First-principles data

At the HSE06 on r2SCAN geometries level, an O atom (bonded to 1 In, 1 Ga and 2 Zn; 2.90 Å from the defect) (the higher in coupling of 2 such) at interstitial H (charge -1; as H on metal; nearest metals Zn at 1.7 Å, Zn at 1.7 Å, Zn at 2.6 Å, Zn at 2.8 Å and Zn at 3.3 Å) in amorphous InGaZnO4 (remark: such values missed their lab check; a learned potential made the glass; usually not the lowest form at this charge; includes a lasting rearrangement of the glass) shows a ¹⁷O quadrupolar coupling constant C_Q of 1.34 MHz.